We ran HSE06 on K2YBiSe3S in Pm and found that its formation energy is -1.43 eV/atom. When Cu6InSn in P-6m2 is calculated with LDA, the formation energy is -0.01 eV/atom. When Ta2VRh in P4/mmm is calculated with rSCAN (remark: doubtful: it includes the strain energy of another functional's geometry), the formation energy is -0.32 eV/atom. We ran HSE06 on ZrCdIn2 in P4/mmm and found that its formation energy is -0.32 eV/atom. We ran r2SCAN+D3(BJ)-ATM on LuAt3 in Cmcm (remark: doubtful: it includes the strain energy of another functional's geometry) and found that its formation energy is -1.50 eV/atom. When CaMnSe2O8 in C2/m is calculated with SCAN+rVV10, the formation energy is -1.57 eV/atom. We ran GAM on KNa2CuO2 in I4/mmm and found that its formation energy is -0.90 eV/atom. We ran PBEsol+D3 on Ba2Sn3O8 in C2/m and found that its formation energy is -2.20 eV/atom. We ran PBEsol on Sc2SeI4 in I4/mmm and found that its formation energy is -0.44 eV/atom. When HfMnAu4 in C2/m is calculated with PBEsol, the formation energy is -0.34 eV/atom. We ran r2SCAN-L on Pb2HgSe2Te in P-3m1 and found that its formation energy is -0.39 eV/atom. When Ge3C in P-3m1 is calculated with TPSS, the formation energy is 0.52 eV/atom. When GaB2P3 in P3m1 is calculated with SevenNet-0 (machine-learned potential), the formation energy is -0.23 eV/atom. We ran BLYP on HfVCN in P-6m2 (remark: doubtful: it includes the strain energy of another functional's geometry) and found that its formation energy is -0.86 eV/atom. We ran PBEsol on NbZn2Ag in P4/mmm and found that its formation energy is -0.09 eV/atom. When Ca2O2Br3 in C2/m is calculated with optB86b-vdW (remark: doubtful: it includes the strain energy of another functional's geometry), the formation energy is -1.93 eV/atom.